Calculated properties

compound & space group & system & functional & remark & γ$_{surf}$ [J/m²] \\
\hline
TiMoCu$_{2}$ & #31 & (1 0 0) surface plane, 8.8 Å film & LDA & doubtful: it includes the strain energy of another functional's geometry & 2.1 \\
Ga$_{2}$InSb$_{3}$ & #156 & (11$\bar{2}$0) surface plane, 6.6 Å film & PET-MAD-S 1.6 (machine-learned potential) & - & 0.5 \\
wurtzite CdS & - & (11$\bar{2}$0) surface plane, 6.3 Å film & PET-OMat-S+D3(BJ) (machine-learned potential) & - & 0.5 \\
SiWN$_{2}$ & #156 & (11$\bar{2}$0) surface plane, 5.8 Å film & PBE & - & 1.9 \\
CSi$_{7}$ & #160 & (11$\bar{2}$0) surface plane, 3.7 Å film & LDA & doubtful: it includes the strain energy of another functional's geometry & 1.0 \\
fluorite-type NiSi$_{2}$ & - & (1 1 1) surface plane, 9.4 Å film & PBE & - & 1.0 \\
Pb$_{4}$S$_{3}$Se & #166 & (11$\bar{2}$0) surface plane, 8.6 Å film & PBE & - & 0.2 \\
MgZnO$_{2}$ & #156 & (11$\bar{2}$0) surface plane, 4.9 Å film & PET-OMAD-S (machine-learned potential) & - & 1.3 \\